DFT results

formula, space group, system, method, remark, result
orthorhombic PtMo3Se8, Pmm2, "neutral Se vacancy (site 1 of 4), supercell of 24 atoms", rVV10, -, average outward movement of the atoms coordinating the defect site 0.012 angstrom; maximum change in position of a host atom 0.175 angstrom
trigonal MgZn5O6, P3m1, "O-site N (site 2 of 6), on 1 of 18 sublattice sites", SevenNet-l3i5 (machine-learned potential), -, substitution energy E_sub 4.15 eV
W2Se3S, Cm, -, PBE+D3(BJ), -, εs 13.0
monoclinic Ag2In5 (001), C2/m, d_slab = 7.1 Å, DFT-PBEsol, doubtful, electronic DOS in a window of about ±0.2 eV centered on the Fermi energy 0.379 states/eV per atom
tetragonal PrFe2GaSb (100), I4mm, d_slab = 6.1 Å, DFT (LDA), doubtful, average distance from each atom to its closest neighbor 2.407 angstrom; slab thickness between the outermost nuclei 5.005 angstrom; shortest interatomic distance 2.122 angstrom
monoclinic Si2GeN4 (010), P2_1/m, d_slab = 7.5 Å, DFT-PBEsol, doubtful: it includes the strain energy of another functional's geometry, γ_surf 2.54 J m-2
orthorhombic Zr4CrN5 (010), Immm, d_slab = 4.5 Å, DFT-PBEsol, -, electronic DOS in a window of about ±0.2 eV centered on the Fermi energy 0.433 states/eV per atom; highest spin magnetic moment among all atomic sites 2.016 μ_B
beta-HgS, F-43m, "(110) surface, 14.6 Å film", DFT-PBEsol, -, EA 5.21 eV
trigonal W2S3Se, P3m1, "S-site N (site 3 of 3), on 1 of 12 sublattice sites", optB88-vdW, doubtful: it includes the strain energy of another functional's geometry, substitution energy E_sub 1.44 eV
GeH, P-3m1, "sheet, 3 layers", rev-vdW-DF2, -, IP 5.07 eV
Pb4SO3, -, two-dimensional (2D) nanosheet, DFT-PBE, -, average distance from each atom to its closest neighbor 2.401 angstrom; vertical distance between the top and bottom atoms 2.452 angstrom; unit-cell edge length a 6.096 angstrom; mean bond length at the O site for 4-fold coordination 2.430 angstrom; mean bond length at the S site for 4-fold coordination 2.645 angstrom
tetragonal Ca2TiSiO6, P4/mmm, -, DFT-PBEsol, -, unit-cell edge length a 3.747 angstrom; c 7.336 angstrom; mass per unit volume 4.064 g/cc; average distance from each atom to its closest neighbor 1.964 angstrom; mean bond length at the Si site for 6-fold coordination 1.822 angstrom
ZrSnS2Te2, -, sheet, PW91, -, electronic DOS in a window of about ±0.4 eV centered on the Fermi energy 0.297 states/eV per atom
orthorhombic PdAuSn8, C222, -, DFT (r2SCAN), -, formation energy -0.06 eV atom⁻¹
trigonal GaAl2Sb3 (11-20), P3m1, d_slab = 4.4 Å, DFT-PBEsol, -, calculated smallest valence-to-conduction band gap at the same k-point 1.343 eV
tetragonal HfGeSnSiO8, I-4m2, -, MACE-MPA-0+D3(BJ) (machine-learned potential), -, highest zone-center phonon frequency of the computed cell 968.9 1/cm
TaNb2Co8Ni, Pmm2, -, DFT (r2SCAN), doubtful, electronic DOS in a window of about ±0.4 eV centered on the Fermi energy 0.505 states/eV per atom; spin polarization around the Fermi energy -70.05 %
orthorhombic SnSO4, Pnma, "two-dimensional (2D) nanosheet, thickness 1 layer", HSE06@PBE, -, calculated band gap Eg 5.61 eV
rhombohedral Sn2GeSi5, R3m, "neutral Sn vacancy (site 1 of 2), supercell of 32 atoms", WC, -, electronic DOS in a window of about ±0.4 eV centered on the Fermi energy 0.131 states/eV per atom
rhombohedral CuInSn2O6, R3, "neutral In vacancy, 40-atom cell, μi = μi(pure element)", MACE-MPA-0 (machine-learned potential), -, formation enthalpy 2.77 eV
hexagonal TaNbN2, P-6m2, -, DFT (r2SCAN), -, electronic DOS in a window of about ±0.4 eV centered on the Fermi energy 0.164 states/eV per atom
rutile GeO2 (100), P4_2/mnm, d_slab = 4.4 Å, DFT (LDA), doubtful: it includes the strain energy of another functional's geometry, γ_surf 1.27 J m-2
rhombohedral BiSbSe3, R3m, "two-dimensional (2D) nanosheet, thickness of 2 layers", r2SCAN+D3(BJ), doubtful, EA 5.02 eV
rhombohedral InGaAl2O6, R3, -, DFT (LDA), doubtful: it includes the strain energy of another functional's geometry, excess enthalpy over a mechanical mixture of R3c GaAlO3 and R3c InAlO3 16.97 meV per atom